compound; space group; case; functional; remark; result
h-BN; -; O-for-N substitution neighboring a Si-for-B substitution, at the measured lattice, charge +1, spin 1/2, about Cs symmetry, nucleus: B with 3 N at 1.42 to 1.47 Å, 2.65 Å from the atom with the most spin, mean of 2 alike; HSE; -; "CQ(¹¹B) 3.69 MHz; electric field gradient asymmetry parameter 0.16; Voronoi atomic spin population ρ 0.006 electrons; net p-electron spin within the atom's projector augmented-wave sphere 0.002 electrons"
amorphous indium-zinc oxide (1:5 In:Zn); -; "O atom (bonded to 4 Zn; 2.76 Å from the defect) at interstitial H (charge -1; as a hydroxyl; nearest metals Zn at 2.4 Å, Zn at 2.4 Å, In at 2.6 Å, Zn at 2.7 Å and In at 2.9 Å)"; HSE06 on r²SCAN geometries; "such values missed their lab check; a learned potential made the glass; it may ionize in a larger cell; metals trap two of the electrons, and in HSE06 such forms are almost never as stable as charge +1"; NQCC C_Q for ¹⁷O 2.83 MHz
Ge4Se3S; P-1; Si-for-S substitution, ordered alloy; r²SCAN+rVV10; -; "Si–Se nearest-neighbour bond length for charge +2 2.43 Å; off-center displacement of Si (charge state +2) 0.90 Å; Si–Ge nearest-neighbour bond length for charge 0 2.44 Å; off-center displacement of Si (charge state 0) 0.60 Å; Si–Ge nearest-neighbour bond length for charge -2 2.46 Å; off-center displacement of Si (charge state -2) 0.13 Å"
W_Ru defect at the Σ9 (221)[1-10] symmetric tilt GB in CsCl-type RuAl; -; areal solute density 1.25 atoms/nm²; RPBE; not checked against measurements; minimum E_seg with respect to an equivalent bulk RuAl site (negative if bound) -0.98 eV
amorphous In-Ga-Zn oxide (In:Ga:Zn = 2:1:3); -; "O atom (bonded to 2 In, 1 Ga and 1 Zn; 3.27 Å from the defect) at interstitial H (charge -1; as a hydroxyl; nearest metals In at 2.5 Å, In at 2.5 Å, Zn at 2.9 Å, In at 2.9 Å and Zn at 3.0 Å)"; HSE06 on r²SCAN geometries; "such values missed their lab check; a learned potential made the glass; metals trap two of the electrons, and in HSE06 such forms are almost never as stable as charge +1; includes a lasting rearrangement of the glass"; NQCC C_Q for ¹⁷O -2.03 MHz
HCOOH adsorbate on Ru(0001) predosed with 1.3 dmbd per square nanometre; -; 1.59 nm² cell, dmbd: 2,3-dimethylbutadiene; RPBE//rev-vdW-DF2; the same calculation in rev-vdW-DF2 missed its lab check on clean surfaces; adsorption energy E_ads (negative = bound) -0.14 eV
hexagonal La2O3; P-3m1; Co on La's site, charge 0, spin 2, about Cs symmetry, nucleus: La with 7 O at 2.33 to 2.76 Å, 3.34 Å from the atom with the most spin, mean of 2 alike; PBEsol on HSE06 geometries; "hardly checked against measurements for such a metal; the isotropic part lacks core polarization"; "isotropic part of the ¹³⁹La hyperfine tensor 9.31 MHz; b(¹³⁹La) (A∥ = a_iso + 2b) 1.73 MHz"
bare (110)-oriented molybdenum surface; -; "surface Mo atom (bonded to 10 Mo, and to 2 C and Ni of the adsorbate; 0.2 Å above the adsorbate-free surface's top heavy atom; one of 3 alike) beside intact adsorbed NiCp2, surface concentration Γ = 0.89 nm⁻²"; r²SCAN on r²SCAN+rVV10 geometries; "partly dissociated, with a bond stretched by over 18%; at best metastable, as a reacted form is lower"; "Bader atomic charge q(Mo) in the electronic ground state 0.32 e; Bader charge of Mo with the core hole (hole charge included) -0.13 e; initial-state ΔBE(Mo 3d5/2) range across like atoms (max − min) 0.09 eV"
α-cristobalite SiO2(101) surface with 4.9 single silanol groups per nm²; -; "band of the antisymmetric Si-O stretch of O bonded to Mg and two Si (mixed with the bend of OH bonded to Si; 2 modes per cell) at the reacting site before the step Mg-O-H* + Hf(NMe2)4 → Mg-O-Hf(NMe2)3* + HNMe2 (earlier: MgCp2 binds at O-H and loses Cp as CpH, then H2O replaces the grafted group's Cp with OH, releasing CpH), 1.6 nm² surface cell"; GGA-PBEsol; other bonds also changed, which the equation doesn't show; average length of the bonds undergoing the stretching vibration 1.665 Å
amorphous indium-zinc oxide (5:1 In:Zn); -; "O atom (bonded to 4 In; 2.79 Å from the defect) at an O vacancy holding one H (charge -1; as H on metal; the missing O was bonded to 4 In; nearest metals In at 2.0 Å, In at 2.2 Å, In at 2.3 Å, In at 2.4 Å and Zn at 3.3 Å)"; HSE06 on r²SCAN geometries; "such values missed their lab check; a learned potential made the glass; it may ionize in a larger cell; metals trap two of the electrons, and in HSE06 such forms are almost never as stable as charge +1"; NQCC C_Q for ¹⁷O 2.47 MHz
PbZrO3; Pbam; Mg on Pb's site, on the 4g site with 4 O neighbours at a mean 2.50 Å; HSE; "the carriers may be the host's own; the host's gap is unsure"; E_CBM - E(0/2-) 0.42 eV
amorphous oxide with a metal composition of In:Ga:Zn = 1:2:1; -; "In atom (neighbours O at 2.04, 2.12, 2.15, 2.16, 2.21 and 2.61 Å; nearest metal Ga at 3.03 Å; 4.93 Å from the defect) at an O vacancy holding one H (charge 0; as H on metal; the missing O was bonded to 2 Ga and 1 Zn; nearest metals Zn at 1.7 Å, Ga at 1.9 Å, Ga at 1.9 Å, Ga at 3.1 Å and Zn at 3.3 Å)"; LAK on r²SCAN geometries; "not checked against measurements; a learned potential made the glass; it may ionize in a larger cell; the isotropic part lacks core polarization; this form is never the stable one in HSE06"; "isotropic ¹¹⁵In HFCC 201 MHz; principal hyperfine parameter Aii of ¹¹⁵In (smallest in magnitude) 196 MHz; middle eigenvalue of the In-115 hyperfine matrix (ordered by magnitude) 196 MHz; A_max(¹¹⁵In) (hyperfine principal value of largest magnitude) 209 MHz"
gaseous SnH3Cl; -; name: chlorotrihydridotin; binary-encounter-Bethe (BEB) theory on G0W0 levels//ωB97X-D3(BJ); not checked against measurements; "ionization rate constant Kiz for Maxwellian electrons at Te = 2 eV 1.9e-16 m³/s; ionization rate constant Kiz for Maxwellian electrons at Te = 3 eV 1.8e-15 m³/s; ionization rate constant Kiz for Maxwellian electrons at Te = 5 eV 1.3e-14 m³/s; ionization rate constant Kiz for Maxwellian electrons at Te = 10 eV 6.8e-14 m³/s"
In3AlAs4; P-43m; Re on In's site, an ordered alloy, in the growth that favours it most, with chemical potentials relative to the elements of 0 eV for Re and -0.55 eV for In; r²SCAN+rVV10 with HSE06 band edges; not checked against measurements; "charge-state +3 formation energy (EF at the VB maximum) 2.40 eV; charge-state +2 formation energy (EF at the VB maximum) 1.97 eV; charge-state +1 formation energy (EF at the VB maximum) 2.19 eV; charge-state 0 formation energy (EF at the VB maximum) 2.77 eV; charge-state -1 formation energy (EF at the VB maximum) 4.34 eV; defect formation energy with EF halfway between the VBM and CBM 2.71 eV"
Hf(CH3O)(MeCp)2(CH3) adsorbed on Hf/N-terminated HfN(100); -; -; rev-vdW-DF2; this method missed its lab check on binding energies; "harmonic free energy of adsorption at 10 Pa and 200 °C -0.75 eV; harmonic free energy of adsorption at 10 Pa and 300 °C -0.43 eV; harmonic free energy of adsorption at 10 Pa and 400 °C -0.12 eV"
wurtzite GaN; P63mc; Ge-for-Ga substitution neighboring a F interstitial defect, charge +1, spin 1/2, about C1 symmetry, nucleus: F with 1 Ga at 1.87 Å, part of the defect, 2.15 Å from the atom with the most spin; PBEsol on HSE06 geometries; this charge is never the stable one; Voronoi atomic spin population ρ 0.080 electrons
substitutional Ti on the Mo site next to Te vacancy in freestanding 2H-MoTe2 monolayer; -; -; rev-vdW-DF2; "a lower bound, as the guest's own compounds aren't counted; not checked against measurements"; neutral defect formation energy under Te-rich conditions, with μ_Ti referenced to hcp Ti 1.06 eV
amorphous indium-gallium oxide (1:5 In:Ga); -; "Ga atom (bonded to 5 O; 3.23 Å from the defect) at an O vacancy holding one H (charge -1; as H on metal; the missing O was bonded to 1 In and 2 Ga; nearest metals Ga at 1.3 Å, Ga at 1.8 Å, In at 2.4 Å, Ga at 3.1 Å and Ga at 3.6 Å)"; HSE06 on r²SCAN geometries; "such values missed their lab check; a learned potential made the glass; the structure isn't a minimum in HSE06; it may ionize in a larger cell; metals trap two of the electrons, and in HSE06 such forms are almost never as stable as charge +1"; C_Q(⁷¹Ga) -12.9 MHz
amorphous Ga-Zn oxide (Ga:Zn = 5:1); -; "O atom (bonded to 3 Ga; 3.81 Å from the defect) at an O vacancy holding one H (charge -1; as H on metal; the missing O was bonded to 3 Ga; nearest metals Ga at 1.6 Å, Ga at 2.1 Å, Ga at 2.2 Å, Zn at 3.2 Å and Ga at 3.6 Å)"; HSE06 on r²SCAN geometries; "such values missed their lab check; a learned potential made the glass; metals trap two of the electrons"; NQCC C_Q for ¹⁷O 6.03 MHz
BAs (F-43m) with a substitutional carbon concentration of 2.3×10²¹ cm⁻³ (6.25% of the arsenic sublattice); -; periodic dopants in charge state q = 0, undoped lattice parameters from r2SCAN, w/o SOC; LAK on r²SCAN geometries; the same calculation in HSE06 missed its lab check; "optical effective mass of the valence-band holes 0.397 m0; unscreened plasma frequency 2.81 eV"
interstitially dissolved boron just under the stepped (211) face of rhodium; -; 1.4 B atoms/nm², lowest-energy site within 2.15 Å below the surface; RPBE on rescaled rev-vdW-DF2 geometries; the same calculation in rev-vdW-DF2 missed its lab check on pure metals; "formation energy of absorbed B from gas-phase BH3 with 3/2 H2(g) as by-product (negative means exothermic) -1.45 eV; energy relative to adsorbed B 0.44 eV"
bare (111)-oriented platinum surface; -; "surface Pt atom (bonded to 9 Pt, and to C and O of the adsorbate; 0.4 Å above the adsorbate-free surface's top heavy atom) beside the adsorbed product of the step OMe* → O* + CH3* (earlier: OMe is adsorbed alone), surface concentration Γ = 0.94 nm⁻²"; PBEsol ΔSCF on r²SCAN+rVV10 geometries; "the program warned about the relaxation's electronic state; the product may have lower forms"; "Pt 4f7/2 core-level binding energy (CLBE, Fermi-level reference, aligned to one measured peak) 71.64 eV; Pt 4f7/2 core-level shift with respect to the substrate line 0.58 eV"
one Ta interstitial in FSG (SiOF) with 7% F; -; net charge +3, Fermi energy at midgap, cell average over ground-state sites; DD-PBE0 on r²SCAN geometries; "not checked against measurements; the glass is a bond-switching model; this method may prefer other sites"; solution energy referenced to the isolated Ta atom -1.66 eV
zinc-blende AlAs; F-43m; O-for-As substitution, N↑ − N↓ equivalent to 0 μB at q = +1 and 1 μB at q = 0; r²SCAN; such values missed their lab check; "PL band width W(0 K) for electron capture by the +1 state 0.14 eV; luminescence band width at 0 K for capture of a hole by the defect with charge 0 0.26 eV"